GeSi2N4 in P21/m, No. 11, uniaxially strained by -0.8% along [010]; PBEsol; maximum first-shell bond length around nitrogen 1.850 Å; avg. transverse strain εT 0.156 %
Hf2ZrTiN4 (hafnium zirconium titanium nitride) in Cmmm, No. 65, pressurized to 8 GPa; PBEsol; maximum first-shell bond length around nitrogen 2.257 Å; dilatation ΔV/V -2.635 %
Ga5N2As3 in Imm2, at 3 GPa; r2SCAN; maximum first-shell bond length around nitrogen 2.104 Å; dilatation ΔV/V -2.980 %
BiSbN2Cl2 in Cmmm, No. 65; PBE; maximum first-shell bond length around nitrogen 2.313 Å
In3V3N8 (indium vanadium nitride) in Pm, No. 6, under biaxial strain of +1.2% in the (001) plane; PBE; maximum first-shell bond length around nitrogen 2.296 Å; strain along the (001) plane normal -1.467 %
Al4GaBN6 in Cm, No. 8, pressurized to 6 GPa; PBE; maximum first-shell bond length around nitrogen 1.953 Å; dilatation ΔV/V -2.756 %
Ga2MgGeN4 in Pmm2, No. 25, under biaxial strain of -1% in the (001) plane; PBEsol; maximum first-shell bond length around nitrogen 2.085 Å; strain along the (001) plane normal 1.147 %
TiCrCN in Cm, No. 8, under biaxial strain of -1.5% in the (001) plane; PBEsol; maximum first-shell bond length around nitrogen 2.090 Å; strain along the (001) plane normal 0.912 %
Sc6InN7 (scandium indium nitride) in Immm, No. 71, pressurized to 12 GPa; LDA; maximum first-shell bond length around nitrogen 2.263 Å; dilatation ΔV/V -4.753 %
Ge2SiN4 in Pm, No. 6, uniaxially strained by +1% along [010]; LDA; maximum first-shell bond length around nitrogen 1.857 Å; avg. transverse strain εT -0.209 %
In5GaN6 in Cm, +0.8% uniaxial strain along [001]; LDA; maximum first-shell bond length around nitrogen 2.167 Å; avg. transverse strain εT -0.264 %
Zr3AlN (zirconium aluminum nitride) in Cmcm, No. 63; PBE; maximum first-shell bond length around nitrogen 2.311 Å